DFT results

formula; system; functional; remark; result
surface-hydroxylated m-HfO2(-111) (2.3 OH_t and 2.3 OH_br per nm²); "O atom (in MoO2; bonded to Mo, and to Hf of the surface) of the adsorbed product of the step O-H* + O-MoO2Cl* → (O)2MoO2* + HCl (earlier: MoO2Cl2 binds at O-H and loses Cl as HCl), coverage 0.76 per nm²"; r2SCAN ΔSCF on r2SCAN+rVV10 geometries; "its lab check passed, but had no case like this; the product may have lower forms"; "core-level O 1s binding energy (from the vacuum level of the adsorbate-free surface, calibrated to one measured line) 535.27 eV; core-level O 1s binding-energy shift (relative to the substrate's own line) 0.07 eV; initial-state part of the O 1s shift (relative to the substrate's own line) 0.11 eV; final-state (screening) part of the O 1s shift (relative to the substrate's own line) -0.04 eV"
amorphous SiO2 with 4.1 OH groups/nm²; "surface O atom (bonded to Si, and to Ge of the adsorbate; level with the adsorbate-free surface's top heavy atom; one of 2 alike) beside the adsorbed product of the step O-H* + O-GeCl3* → (O)2GeCl2* + HCl (earlier: GeCl4 binds at O-H and loses Cl as HCl), coverage 0.69 per nm²"; HSE06 ΔSCF on r2SCAN+rVV10 geometries; "its lab check passed, but had no case like this; one small patch, and a learned potential made the glass; the surface is metastable, as it has a lower form; the product may have lower forms"; "core-level O 1s binding energy (from the vacuum level of the adsorbate-free surface, calibrated to one measured line) 538.10 eV; core-level O 1s binding-energy shift (relative to the substrate's own line) -0.07 eV"